Compound & Space group & Functional & Result \\
\hline
ClTl & Cmcm, No. 63 & r2SCAN+rVV10 & computed smallest direct bandgap minus fundamental bandgap of an isolated layer 0.00 eV; single-layer E$_{vac}$ − E$_{VBM}$ (E$_{vac}$ − E$_F$ for a metal) 5.69 eV; vacuum level difference across the freestanding monolayer 0.00 eV; computed bulk-to-monolayer band-gap widening 1.30 eV; isolated-layer net areal moment density m/A 0 μB per nm² \\
NaGaTe2 & I-42d & r2SCAN+rVV10 & cell volume per atom 32.9 Å³/atom \\